Calculated properties

the HCP Ru (0001)/BCC Mo (110) heterostructure (lowest-energy arrangement of 3 small cells, stack read upward, surface cells matched 15:14, imposed strain up to 1.4%, close-packed-row misorientation 11°, two-plane interfacial mixing by random swaps of ~50% of those planes' atoms) was studied in r2SCAN (remark: the mixing is imposed, and needn't be stable), where its shortest Ru-Mo distance (between the lower Ru and the upper Mo) equals 2.38 Å.
Ru at the symmetric Σ5 (210)[001] tilt GB in Mo (bcc) (on Mo sites, solute coverage 1.13 atoms/nm²) was studied in r2SCAN, where its shortest Ru-Mo distance equals 2.51 Å, its Bader charge of the Ru solute equals -0.88 e and its expansion normal to the boundary, relative to the clean one equals -0.02 Å.